Relaxed structures from a DFT study of interstitial H near the interface of SiO2 on the polar faces of 4H-SiC (model 3)

They can include metastable forms and reference structures, such as a clean host or a free molecule. Learned potentials proposed many of the starting structures, and made any amorphous part.

A periodic cell (C91H9O62Si119, charge +1), relaxed in HSE06:
281
Lattice="11.0972 0 0 -0.4268 11.089 0 -0.2774 0.1456 26.3739" pbc="T T T"
C 4.12 4.497 0.607
C 3.276 7.487 0.592
C 8.035 0.792 0.675
C 5.031 1.529 0.704
C 10.13 3.016 0.735
C 7.135 3.767 0.681
C 1.155 5.223 0.749
C 5.509 9.649 0.683
C 0.04 0.058 0.753
C 1.958 2.185 0.751
C 9.297 5.97 0.795
C 6.313 6.712 0.765
C 0.335 8.175 0.795
C 8.513 8.982 0.816
C 2.413 10.416 0.835
Si 3.715 2.754 1.235
Si 9.773 1.267 1.276
Si 6.739 2.03 1.308
Si 0.727 3.5 1.338
Si 8.848 4.245 1.32
Si 5.848 4.983 1.3
Si 2.867 5.742 1.262
Si 8.03 7.207 1.345
Si 5.013 7.944 1.298
Si 4.189 10.888 1.28
Si -0.104 6.458 1.366
Si 2.031 8.662 1.37
Si 10.23 9.45 1.405
Si 7.178 10.187 1.364
Si 1.626 0.548 1.622
C 9.732 1.279 3.203
C 6.73 2.024 3.201
C 3.724 2.763 3.166
C 0.748 3.501 3.233
C 8.857 4.239 3.218
C 5.861 4.981 3.193
C 2.887 5.732 3.178
C 8.02 7.217 3.232
C 5.013 7.944 3.198
C 7.17 10.166 3.239
C 4.171 10.892 3.198
C -0.096 6.461 3.252
C 2.042 8.669 3.261
C 10.179 9.428 3.285
C 1.617 0.547 3.415
Si 6.304 0.301 3.841
Si 8.441 2.511 3.833
Si 5.438 3.257 3.813
Si 2.46 4.001 3.818
Si 7.578 5.476 3.831
Si 4.588 6.216 3.817
Si 6.73 8.436 3.834
Si 3.746 9.174 3.847
Si 3.347 1.051 3.881
Si 0.312 1.796 3.904
Si 10.566 4.738 3.856
Si 1.612 6.946 3.859
Si 9.729 7.699 3.873
Si 0.768 9.891 3.936
Si 8.883 10.656 3.867
C 6.304 0.296 5.738
C 8.44 2.514 5.734
C 5.444 3.257 5.717
C 2.464 3.997 5.727
C 7.581 5.477 5.732
C 4.593 6.218 5.72
C 6.736 8.433 5.731
C 3.746 9.178 5.748
C 3.332 1.048 5.771
C 0.324 1.791 5.787
C 10.576 4.742 5.755
C 1.615 6.953 5.758
C 9.727 7.697 5.769
C 0.762 9.908 5.814
C 8.874 10.65 5.763
Si 6.727 2.025 6.343
Si 5.871 4.982 6.338
Si 2.891 5.713 6.339
Si 5.034 7.942 6.322
Si 1.615 0.558 6.4
Si 9.716 1.288 6.379
Si 3.746 2.775 6.364
Si 0.759 3.516 6.38
Si 8.867 4.244 6.351
Si -0.092 6.466 6.382
Si 8.016 7.2 6.357
Si 2.04 8.679 6.373
Si 10.146 9.417 6.405
Si 7.163 10.155 6.36
Si 4.176 10.9 6.373
C 6.722 2.02 8.228
C 8.876 4.25 8.236
C 5.864 4.984 8.231
C 8.024 7.204 8.245
C 5.054 7.947 8.232
C 1.609 0.554 8.299
C 9.721 1.283 8.256
C 3.734 2.777 8.251
C 0.768 3.517 8.275
C 2.894 5.724 8.25
C -0.081 6.477 8.281
C 2.046 8.682 8.284
C 10.153 9.421 8.301
C 7.165 10.144 8.251
C 4.164 10.896 8.261
Si 3.359 7.455 8.68
Si 7.161 3.752 8.83
Si 10.99 0.061 8.93
Si 8.012 0.787 8.856
Si 5.005 1.542 8.868
Si 2.042 2.283 8.921
Si 10.148 3.005 8.872
Si 4.16 4.486 8.89
Si 1.18 5.237 8.914
Si 9.304 5.978 8.877
Si 6.33 6.699 8.854
Si 0.327 8.198 8.944
Si 8.448 8.917 8.915
Si 5.456 9.681 8.871
Si 2.463 10.412 8.92
H 2.474 7.185 10.174
C 7.993 0.768 10.726
C 7.156 3.756 10.692
C 6.302 6.711 10.728
C 10.973 0.067 10.839
C 4.986 1.533 10.751
C 2.038 2.29 10.83
C 10.141 2.993 10.751
C 4.135 4.487 10.789
C 1.177 5.244 10.823
C 9.313 5.986 10.762
C 8.446 8.904 10.827
C 5.425 9.647 10.753
C 2.445 10.408 10.819
C 0.334 8.216 10.874
C 3.225 7.414 10.95
Si 6.715 2.022 11.276
Si 8.874 4.247 11.307
Si 5.869 4.979 11.304
Si 1.59 0.567 11.445
Si 9.655 1.294 11.426
Si 0.725 3.51 11.418
Si 8.017 7.159 11.431
Si 5.034 7.923 11.362
Si 7.146 10.139 11.379
Si 4.163 10.896 11.394
Si 3.753 2.768 11.478
Si -0.097 6.481 11.476
Si 10.133 9.444 11.518
Si 2.855 5.627 11.571
Si 1.996 8.756 11.579
C 6.704 2 13.082
C 8.898 4.26 13.126
C 5.843 4.99 13.114
C 4.992 7.878 13.231
C 7.122 10.111 13.247
C 1.589 0.594 13.325
C 9.594 1.305 13.346
C 0.696 3.523 13.296
C 8.01 7.108 13.349
C 4.178 10.887 13.273
C -0.076 6.495 13.388
C 3.784 2.781 13.456
C 2.848 5.662 13.486
C 2.057 8.74 13.473
C 10.137 9.466 13.474
Si 6.314 0.339 13.768
Si 0.219 1.8 13.844
Si 8.269 2.66 13.85
Si 6.721 8.354 13.821
Si 3.345 1.023 13.926
Si 5.64 3.302 13.884
Si 10.499 4.766 13.897
Si 7.525 5.265 13.873
Si 4.627 6.135 13.873
Si 9.693 7.69 14.012
Si 3.843 9.17 13.969
Si 8.759 10.666 13.991
Si 2.37 3.897 14.07
Si 1.626 7.001 14.068
Si 0.776 10.011 14.095
C 7.152 3.733 15.092
O 6.445 0.561 15.378
O 6.684 8.246 15.439
O 3.397 0.832 15.543
O 0.064 1.865 15.451
O 10.199 4.847 15.522
O 4.873 5.948 15.473
H 9.667 7.661 15.492
O 4.227 9.135 15.586
O 8.444 10.676 15.618
O 2.024 3.618 15.687
O 1.741 7.205 15.694
O 0.974 10.262 15.73
H 7.156 3.727 16.176
Si 7.104 11.105 16.447
Si 0.975 2.64 16.531
Si 5.549 8.739 16.484
Si 2.374 0.172 16.61
Si 10.498 4.889 17.113
Si 4.718 6.045 17.074
Si 1.857 6.752 17.25
O 1.675 1.448 17.343
O 6.3 9.944 17.258
O 7.907 1.196 17.456
O -0.044 3.421 17.508
O 0.603 5.84 17.513
O 3.182 5.88 17.47
O 5.22 7.53 17.498
O 5.51 4.854 17.792
O 2.704 10.536 17.818
O 9.32 5.52 18.025
O 1.824 7.841 18.437
Si 7.608 1.659 18.955
O 7.043 3.17 18.992
Si 5.735 4.094 19.201
O 10.51 7.656 19.432
Si 2.581 10.536 19.435
Si 9.619 6.287 19.454
O 4.477 3.17 19.624
O 6.535 0.677 19.678
Si 0.909 8.222 19.735
O 9.003 1.589 19.77
O 1.16 9.83 19.843
O 3.835 9.622 19.917
O 8.171 6.705 20.005
O 3.067 0.944 20.062
O 6.001 5.213 20.329
O 10.4 5.185 20.363
O 5.864 7.861 20.514
Si 3.854 2.183 20.759
Si 6.772 6.556 20.786
Si 4.775 8.938 21.04
O 1.355 7.629 21.184
Si 6.286 0.599 21.29
Si 9.064 1.674 21.376
O 5.035 1.54 21.663
O 5.59 10.159 21.742
O 2.938 3.06 21.751
O 9.441 3.166 21.808
Si 10.36 4.485 21.816
O 10.127 0.64 22.003
O 7.611 1.233 21.968
O 2.8 5.709 22.097
O 3.806 8.147 22.05
Si 2.471 7.283 22.304
O 0.706 4.147 22.426
O 7.115 6.38 22.361
Si 2.304 4.26 22.617
O 9.637 5.526 22.796
O 8.767 9.627 23.275
Si 8.252 5.989 23.428
Si 9.509 11.056 23.449
O 2.028 7.597 23.869
O -0.12 11.043 24.122
O 2.707 4.194 24.203
O 8.669 7.269 24.301
Si 8.076 8.735 24.431
O 9.028 0.818 24.471
O 7.746 4.925 24.505
O 6.47 8.631 24.54
O 5.271 4.112 24.623
O 7.157 2.434 24.673
O 3.975 9.106 24.699
O 5.957 11.111 24.683
O 4.086 6.4 24.771
Si 3.914 4.818 25.107
Si 3.18 7.728 25.052
Si 7.596 0.994 25.194
Si 6.755 3.877 25.199
Si 5.395 9.678 25.2
Si 0.827 0.403 25.57
O 1.367 1.973 25.727
O 8.561 9.412 25.809
O 1.747 10.561 25.804
H 4.761 1.658 25.98
H 9.887 3.184 26.011
H 0.823 5.36 26.025
H 6.055 6.86 26.044
H 9.049 6.135 26.079
H 0.056 8.332 26.072

A periodic cell (C91H9O62Si119, charge +1), relaxed in HSE06:
281
Lattice="11.0972 0 0 -0.4268 11.089 0 -0.2774 0.1456 26.3739" pbc="T T T"
C 4.116 4.488 0.61
C 3.272 7.478 0.595
C 8.03 0.783 0.679
C 5.027 1.519 0.707
C 10.126 3.006 0.737
C 7.131 3.758 0.683
C 5.505 9.64 0.687
C 0.036 0.049 0.757
C 1.954 2.176 0.754
C 1.151 5.214 0.751
C 9.293 5.961 0.797
C 6.309 6.703 0.768
C 0.331 8.166 0.799
C 8.509 8.973 0.82
C 2.409 10.406 0.839
Si 3.711 2.744 1.238
Si 9.769 1.257 1.279
Si 6.735 2.021 1.312
Si 0.723 3.49 1.341
Si 8.844 4.236 1.323
Si 5.844 4.974 1.303
Si 2.863 5.734 1.266
Si 8.026 7.198 1.349
Si 5.008 7.935 1.303
Si 4.185 10.878 1.285
Si -0.108 6.449 1.369
Si 2.027 8.652 1.375
Si 10.227 9.44 1.409
Si 7.173 10.177 1.369
Si 1.623 0.538 1.627
C 9.727 1.269 3.206
C 6.725 2.014 3.204
C 3.72 2.752 3.168
C 0.744 3.491 3.234
C 8.852 4.229 3.22
C 5.857 4.972 3.196
C 2.882 5.722 3.18
C 8.015 7.208 3.235
C 5.008 7.934 3.202
C 7.165 10.156 3.244
C 4.167 10.881 3.203
C -0.1 6.452 3.255
C 2.038 8.659 3.265
C 10.176 9.419 3.289
C 1.613 0.536 3.419
Si 6.299 0.29 3.845
Si 8.437 2.502 3.835
Si 5.434 3.248 3.815
Si 2.456 3.991 3.82
Si 7.574 5.467 3.833
Si 4.583 6.207 3.823
Si 6.724 8.425 3.841
Si 3.343 1.04 3.884
Si 0.308 1.786 3.905
Si 10.562 4.729 3.857
Si 1.608 6.936 3.864
Si 9.725 7.689 3.875
Si 3.742 9.162 3.857
Si 0.766 9.878 3.943
Si 8.878 10.645 3.871
C 6.3 0.285 5.743
C 8.435 2.504 5.737
C 5.441 3.247 5.719
C 2.46 3.986 5.726
C 7.577 5.468 5.733
C 4.587 6.207 5.723
C 6.726 8.421 5.737
C 3.329 1.036 5.775
C 0.319 1.779 5.789
C 10.571 4.732 5.755
C 1.611 6.942 5.761
C 9.721 7.688 5.769
C 3.741 9.165 5.757
C 0.761 9.893 5.822
C 8.869 10.64 5.767
Si 6.722 2.014 6.344
Si 5.866 4.974 6.338
Si 2.886 5.704 6.347
Si 5.023 7.927 6.347
Si 1.61 0.546 6.398
Si 9.711 1.277 6.379
Si 3.742 2.765 6.362
Si 0.756 3.506 6.377
Si 8.862 4.235 6.35
Si -0.096 6.457 6.379
Si 8.011 7.192 6.357
Si 2.041 8.66 6.396
Si 10.143 9.408 6.406
Si 7.157 10.141 6.363
Si 4.171 10.885 6.378
C 6.718 2.01 8.231
C 3.733 2.763 8.25
C 8.871 4.241 8.236
C 5.863 4.976 8.231
C 2.88 5.694 8.241
C 8.02 7.196 8.246
C 5.025 7.921 8.241
C 1.603 0.546 8.301
C 9.714 1.273 8.258
C 0.76 3.506 8.273
C -0.089 6.469 8.277
C 2.044 8.656 8.302
C 10.148 9.413 8.305
C 7.157 10.132 8.256
C 4.159 10.881 8.271
Si 7.156 3.743 8.827
Si 3.329 7.392 8.822
Si 10.984 0.054 8.927
Si 8.006 0.776 8.856
Si 5.002 1.53 8.866
Si 2.039 2.279 8.913
Si 10.143 2.997 8.868
Si 4.156 4.478 8.875
Si 1.176 5.231 8.899
Si 9.3 5.971 8.873
Si 6.321 6.699 8.852
Si 0.329 8.188 8.933
Si 8.444 8.908 8.914
Si 5.448 9.649 8.873
Si 2.451 10.396 8.906
H 3.244 8.518 10.602
C 7.996 0.768 10.73
C 10.144 2.994 10.749
C 7.155 3.749 10.691
C 6.348 6.698 10.734
C 10.973 0.068 10.841
C 4.981 1.537 10.753
C 2.04 2.298 10.825
C 4.133 4.517 10.775
C 1.172 5.255 10.805
C 9.321 5.978 10.761
C 3.373 7.426 10.767
C 8.445 8.902 10.832
C 5.435 9.642 10.766
C 2.436 10.404 10.825
C 0.308 8.204 10.869
Si 6.715 2.019 11.277
Si 8.873 4.243 11.303
Si 5.877 4.98 11.3
Si 1.585 0.584 11.444
Si 9.656 1.298 11.427
Si 0.729 3.52 11.408
Si 8.038 7.152 11.437
Si 5.111 7.901 11.401
Si 7.15 10.143 11.384
Si 4.169 10.898 11.4
Si 3.753 2.789 11.47
Si 2.843 5.696 11.487
Si -0.102 6.467 11.472
Si 10.116 9.453 11.522
Si 1.877 8.798 11.609
C 6.707 2.001 13.084
C 8.899 4.26 13.123
C 5.85 4.993 13.112
C 1.595 0.603 13.324
C 0.7 3.533 13.285
C 5.027 7.883 13.258
C 7.132 10.114 13.257
C 4.184 10.892 13.275
C 9.601 1.311 13.351
C 3.788 2.794 13.445
C 2.857 5.698 13.422
C -0.069 6.495 13.388
C 8.025 7.109 13.359
C 2.065 8.736 13.462
C 10.143 9.471 13.481
Si 6.321 0.342 13.774
Si 0.226 1.814 13.842
Si 6.744 8.357 13.845
Si 3.352 1.036 13.921
Si 8.272 2.663 13.851
Si 5.645 3.308 13.882
Si 10.498 4.766 13.893
Si 7.53 5.266 13.874
Si 4.632 6.14 13.863
Si 2.378 3.921 14.036
Si 9.705 7.69 14.02
Si 3.865 9.174 13.964
Si 8.764 10.674 14
Si 1.635 6.997 14.056
Si 0.777 10.027 14.099
C 7.155 3.736 15.092
O 6.448 0.562 15.384
O 3.413 0.845 15.537
O 0.086 1.889 15.45
O 10.184 4.838 15.515
O 4.838 5.931 15.467
H 9.691 7.665 15.5
O 6.704 8.244 15.463
O 4.235 9.14 15.583
O 8.448 10.68 15.627
O 2.04 3.655 15.66
O 1.783 7.214 15.677
O 0.994 10.273 15.728
H 7.156 3.728 16.176
Si 1.005 2.673 16.518
Si 5.552 8.736 16.49
Si 7.104 11.105 16.455
Si 2.391 0.192 16.609
Si 10.495 4.902 17.104
Si 4.702 6.035 17.07
Si 1.861 6.767 17.239
O 1.704 1.479 17.33
O 6.296 9.945 17.265
O 7.908 1.196 17.462
O -0.004 3.453 17.504
O 0.575 5.895 17.469
O 3.167 5.872 17.481
O 5.206 7.522 17.49
O 5.5 4.847 17.785
O 2.709 10.548 17.818
O 9.317 5.511 18.03
O 1.828 7.852 18.429
Si 7.606 1.662 18.961
O 7.042 3.173 18.991
Si 5.731 4.095 19.198
O 10.515 7.652 19.43
Si 2.582 10.538 19.437
Si 9.621 6.284 19.456
O 4.476 3.17 19.625
O 6.532 0.68 19.682
Si 0.912 8.223 19.731
O 9.002 1.591 19.775
O 1.16 9.833 19.839
O 3.834 9.622 19.916
O 8.174 6.705 20.008
O 3.066 0.945 20.064
O 5.997 5.219 20.32
O 10.404 5.182 20.363
O 5.868 7.865 20.514
Si 3.852 2.184 20.762
Si 6.772 6.556 20.786
Si 4.776 8.938 21.041
O 1.361 7.629 21.177
Si 6.284 0.601 21.294
Si 9.063 1.672 21.383
O 5.032 1.543 21.666
O 5.587 10.161 21.743
O 2.934 3.061 21.751
O 9.442 3.165 21.812
Si 10.359 4.484 21.819
O 10.121 0.634 22.008
O 7.608 1.236 21.971
O 3.809 8.145 22.05
O 2.799 5.708 22.098
Si 2.472 7.282 22.305
O 0.704 4.149 22.43
O 7.11 6.371 22.36
Si 2.302 4.26 22.621
O 9.634 5.528 22.791
O 8.761 9.62 23.278
Si 8.248 5.982 23.429
Si 9.504 11.048 23.454
O 2.026 7.595 23.868
O -0.125 11.034 24.126
O 2.706 4.189 24.204
O 8.661 7.261 24.305
Si 8.07 8.728 24.434
O 9.022 0.812 24.473
O 7.748 4.91 24.501
O 6.464 8.623 24.542
O 5.27 4.111 24.624
O 7.147 2.424 24.677
O 3.97 9.1 24.702
O 5.953 11.102 24.686
O 4.08 6.395 24.773
Si 3.912 4.813 25.111
Si 3.175 7.723 25.056
Si 7.59 0.985 25.198
Si 6.752 3.869 25.201
Si 5.39 9.669 25.204
Si 0.823 0.393 25.574
O 1.363 1.963 25.73
O 8.556 9.404 25.812
O 1.743 10.551 25.808
H 4.758 1.646 25.983
H 9.883 3.174 26.014
H 0.819 5.351 26.028
H 6.05 6.852 26.047
H 9.045 6.126 26.082
H 0.053 8.324 26.076

A periodic cell (C91H9O62Si119, net moment 1 μB), relaxed in HSE06:
281
Lattice="11.0972 0 0 -0.4268 11.089 0 -0.2774 0.1456 26.3739" pbc="T T T"
C 4.12 4.495 0.601
C 3.275 7.484 0.585
C 0.038 0.055 0.748
C 8.034 0.79 0.671
C 5.031 1.528 0.693
C 1.957 2.184 0.743
C 10.128 3.012 0.729
C 7.135 3.763 0.674
C 1.153 5.22 0.74
C 5.509 9.646 0.676
C 9.294 5.965 0.784
C 6.312 6.709 0.755
C 0.333 8.173 0.786
C 8.512 8.981 0.81
C 2.413 10.414 0.827
Si 3.714 2.75 1.231
Si 9.772 1.265 1.278
Si 6.738 2.027 1.308
Si 0.725 3.497 1.335
Si 8.848 4.242 1.32
Si 5.849 4.98 1.296
Si 2.865 5.739 1.26
Si 8.03 7.203 1.341
Si 5.013 7.941 1.296
Si 4.188 10.888 1.274
Si -0.108 6.455 1.358
Si 2.029 8.66 1.366
Si 10.228 9.446 1.403
Si 7.177 10.184 1.364
Si 1.627 0.547 1.618
C 9.73 1.276 3.2
C 6.729 2.021 3.197
C 3.724 2.759 3.156
C 0.745 3.498 3.224
C 8.855 4.236 3.214
C 5.862 4.976 3.182
C 2.885 5.728 3.167
C -0.102 6.457 3.238
C 8.019 7.213 3.222
C 5.012 7.942 3.188
C 2.039 8.668 3.25
C 7.168 10.166 3.232
C 4.171 10.893 3.184
C 10.175 9.425 3.277
C 1.616 0.547 3.406
Si 6.302 0.298 3.841
Si 8.44 2.509 3.835
Si 5.437 3.255 3.813
Si 2.458 3.995 3.814
Si 7.576 5.474 3.831
Si 4.589 6.211 3.811
Si 6.731 8.434 3.832
Si 3.745 9.176 3.84
Si 3.346 1.049 3.88
Si 0.312 1.794 3.905
Si 10.565 4.736 3.855
Si 1.604 6.942 3.85
Si 9.727 7.695 3.873
Si 0.764 9.89 3.933
Si 8.88 10.652 3.869
C 6.304 0.294 5.736
C 8.438 2.511 5.734
C 5.444 3.253 5.714
C 2.462 3.989 5.708
C 7.581 5.474 5.729
C 4.601 6.205 5.699
C 1.596 6.945 5.733
C 6.738 8.431 5.715
C 3.748 9.191 5.725
C 3.332 1.046 5.768
C 0.322 1.788 5.785
C 10.573 4.738 5.751
C 9.722 7.694 5.765
C 0.756 9.907 5.798
C 8.871 10.648 5.762
Si 6.725 2.021 6.345
Si 5.869 4.981 6.339
Si 2.889 5.718 6.326
Si 5.023 7.938 6.317
Si 1.613 0.551 6.399
Si 9.716 1.284 6.38
Si 3.741 2.775 6.363
Si 0.762 3.515 6.38
Si 8.866 4.242 6.353
Si -0.094 6.463 6.381
Si 8.01 7.201 6.359
Si 2.046 8.666 6.364
Si 10.148 9.414 6.406
Si 7.159 10.147 6.362
Si 4.174 10.896 6.374
C 6.72 2.018 8.23
C 8.873 4.248 8.237
C 5.86 4.986 8.234
C 2.874 5.669 8.229
C 8.022 7.2 8.247
C 5.086 7.953 8.217
C 1.608 0.553 8.299
C 9.719 1.28 8.257
C 3.735 2.77 8.251
C 0.764 3.514 8.274
C -0.081 6.475 8.281
Si 3.333 7.446 8.256
C 2.003 8.71 8.268
C 10.148 9.418 8.301
C 7.161 10.142 8.253
C 4.162 10.886 8.264
Si 7.156 3.753 8.832
Si 10.991 0.056 8.929
Si 8.011 0.782 8.856
Si 5.002 1.533 8.87
Si 2.041 2.282 8.919
Si 10.148 3.003 8.871
Si 4.152 4.485 8.894
Si 1.185 5.237 8.919
Si 9.305 5.979 8.878
Si 6.319 6.708 8.865
Si 8.444 8.915 8.915
Si 5.452 9.662 8.883
Si 2.457 10.401 8.924
Si 0.332 8.197 8.951
H 3.013 7.333 10.054
C 7.997 0.767 10.729
C 7.156 3.756 10.697
C 6.306 6.715 10.745
C 10.977 0.065 10.84
C 4.987 1.531 10.756
C 2.04 2.286 10.831
C 10.144 2.992 10.752
C 4.132 4.492 10.795
C 1.178 5.243 10.827
C 9.316 5.985 10.765
C 8.449 8.904 10.831
C 5.432 9.643 10.77
C 2.448 10.396 10.826
C 0.335 8.213 10.879
C 3.265 7.421 11.108
Si 6.716 2.02 11.275
Si 8.877 4.248 11.306
Si 5.866 4.985 11.307
Si 1.598 0.559 11.444
Si 9.66 1.293 11.422
Si 0.733 3.513 11.417
Si 8.018 7.159 11.435
Si 5.033 7.921 11.423
Si 7.148 10.137 11.383
Si 4.165 10.888 11.398
Si 3.755 2.773 11.476
Si -0.09 6.48 11.471
Si 10.14 9.44 11.517
Si 2.853 5.657 11.576
Si 2.012 8.724 11.587
C 6.71 2 13.084
C 8.905 4.26 13.129
C 5.848 4.991 13.122
C 1.595 0.592 13.329
C 9.602 1.307 13.345
C 0.704 3.522 13.3
C 5.031 7.886 13.295
C 7.134 10.113 13.258
C 4.185 10.884 13.284
C -0.066 6.495 13.389
C 8.021 7.109 13.362
C 3.788 2.78 13.461
C 2.855 5.657 13.511
C 2.061 8.743 13.5
C 10.144 9.468 13.479
Si 6.32 0.338 13.77
Si 0.228 1.8 13.841
Si 8.276 2.659 13.847
Si 3.35 1.022 13.927
Si 5.645 3.302 13.884
Si 10.51 4.768 13.892
Si 7.531 5.266 13.874
Si 4.636 6.139 13.889
Si 6.743 8.357 13.855
Si 9.706 7.689 14.013
Si 3.856 9.169 13.992
Si 8.768 10.67 13.992
Si 2.378 3.9 14.077
Si 1.634 6.999 14.076
Si 0.783 10.009 14.101
C 7.161 3.73 15.093
O 6.447 0.562 15.384
O 3.395 0.835 15.55
O 0.07 1.858 15.452
O 10.221 4.855 15.525
O 4.891 5.945 15.492
H 9.687 7.661 15.495
O 6.729 8.268 15.479
O 4.243 9.144 15.617
O 8.455 10.693 15.626
O 2.025 3.614 15.699
O 1.728 7.192 15.713
O 0.965 10.267 15.742
H 7.166 3.723 16.177
Si 7.111 11.114 16.448
Si 0.975 2.636 16.531
Si 5.572 8.75 16.503
Si 2.369 0.175 16.611
Si 10.511 4.886 17.113
Si 4.734 6.056 17.085
Si 1.862 6.745 17.261
O 6.312 9.963 17.281
O 1.673 1.448 17.354
O 7.907 1.213 17.457
O -0.052 3.41 17.509
O 3.199 5.895 17.493
O 5.245 7.537 17.517
O 0.623 5.816 17.552
O 5.521 4.862 17.809
O 2.7 10.538 17.822
O 9.328 5.524 18.02
O 1.819 7.842 18.444
Si 7.609 1.663 18.957
O 7.048 3.175 19.016
Si 5.736 4.097 19.212
Si 9.62 6.285 19.449
O 10.505 7.658 19.441
Si 2.577 10.536 19.435
O 4.478 3.17 19.629
O 6.535 0.68 19.68
Si 0.906 8.223 19.739
O 9.005 1.586 19.773
O 3.833 9.623 19.919
O 1.158 9.831 19.852
O 8.168 6.697 19.999
O 3.065 0.942 20.069
O 5.994 5.212 20.348
O 10.398 5.183 20.362
O 5.867 7.864 20.516
Si 3.854 2.182 20.761
Si 6.773 6.556 20.788
Si 4.774 8.938 21.038
O 1.35 7.629 21.189
Si 6.286 0.6 21.291
Si 9.064 1.672 21.378
O 5.034 1.54 21.666
O 5.589 10.16 21.74
O 2.936 3.059 21.751
O 9.441 3.165 21.81
Si 10.359 4.485 21.816
O 10.126 0.637 22.002
O 7.611 1.234 21.969
O 3.806 8.143 22.046
O 2.797 5.708 22.093
Si 2.469 7.282 22.306
O 0.705 4.146 22.424
O 7.121 6.387 22.361
Si 2.303 4.26 22.618
O 9.64 5.528 22.794
O 8.764 9.624 23.269
Si 8.254 5.989 23.43
Si 9.506 11.053 23.45
O 2.027 7.597 23.868
O -0.123 11.04 24.119
O 2.709 4.192 24.2
O 8.671 7.269 24.301
Si 8.072 8.734 24.427
O 9.024 0.819 24.463
O 7.748 4.916 24.495
O 6.467 8.627 24.527
O 5.273 4.115 24.614
O 7.151 2.43 24.665
O 3.975 9.103 24.69
O 5.959 11.106 24.675
O 4.082 6.399 24.761
Si 3.916 4.817 25.108
Si 3.18 7.727 25.054
Si 7.593 0.992 25.194
Si 6.754 3.872 25.197
Si 5.394 9.674 25.197
Si 0.824 0.401 25.569
O 1.364 1.971 25.717
O 8.553 9.416 25.801
O 1.746 10.561 25.794
H 4.765 1.659 25.97
H 9.882 3.179 26.006
H 0.822 5.355 26.016
H 6.053 6.856 26.035
H 9.045 6.123 26.07
H 0.053 8.333 26.063
